- CuCo2O4H (P321, trigonal): r2SCAN+U density 5.84 g/cm³, energy above competing phases 19 meV/atom
- Hf3PdSb7 (Pnma, orthorhombic): r2SCAN net moment 0.00 μB/atom
- Ti3P-type Ta3Si: r2SCAN energy of formation -0.48 eV/atom; vs measured: formation enthalpy = -37 kcal/mol (298 K)
- Co5ZnAl4 (P4/mmm, tetragonal): r2SCAN bulk modulus 147 GPa
- Fe4CoP4 (Cm, monoclinic): r2SCAN largest atomic moment 2.50 μB, magnetisation 0.00 T, size of the spin polarisation at Fermi level 0.00 %, lead of parallel spins over the best other order -30 meV per magnetic atom
- Ac2O3 (Pnma), (013) surface: r2SCAN+rVV10 surface energy 0.97 J/m2
- WPtZn (F-43m, cubic): r2SCAN volume 17.2 Å³/atom
- Mg3BN3 (P63/mmc): r2SCAN+rVV10 energy of formation -1.08 eV/atom
- Sc6HfNb5O24 (P-1, triclinic): r2SCAN density 5.06 g/cm³, energy above competing phases 44 meV/atom
- Sr4MgSiTe2Se (P6_3/mmc, hexagonal): r2SCAN+rVV10 volume 32.1 Å³/atom
- ordered Cs0.5Rb0.5CdBr0.5Cl2.5 (Pmc2_1, orthorhombic): r2SCAN+rVV10 binding energy of a hydrogen-like donor 70.97 meV, orbital radius of a hydrogen-like donor 11.3 Å, static permittivity that screens a point charge 9.9
- Ba2DySbO6 (Fm-3m, cubic): r2SCAN energy of formation -2.96 eV/atom
- Cu7TiTa7TcN16 (C2/m, monoclinic): r2SCAN volume 12.4 Å³/atom
- Hf15N16 (R-3m, rhombohedral): r2SCAN+rVV10 mean surface energy of the equilibrium shape 0.79 J/m², share of the equilibrium shape on its main form of face 76 %, flatness of the equilibrium shape 5.89, elongation of the equilibrium shape 1, sphericity of the equilibrium shape 0.56, formation energy of a 5 nm particle -1.824 eV per atom
- In5Al7S18 (P1): HSE06 energy of formation -1.00 eV/atom
- CuMg15O16 (I4/mmm, tetragonal): r2SCAN+U (remark: the magnetic order is undecided) largest atomic moment 0.72 μB, magnetisation 0.04 T, lead of parallel spins over the best other order 0.0 meV per magnetic atom